Simulation summary

Calculations on an O atom (bonded to 1 In and 2 Zn; 3.29 Å from the defect) at interstitial H (charge -1; as H on metal; nearest metals In at 1.7 Å, Zn at 2.8 Å, Ga at 3.6 Å and Ga at 3.8 Å) in low-density amorphous InGaZnO$_4$ (4.75 g/cm³) with r2SCAN meta-GGA (remark: such values missed their lab check; a learned potential made the glass; usually not the lowest form at this charge) yield a C_Q(¹⁷O) of 4.63 MHz and a η (EFG) of 0.32.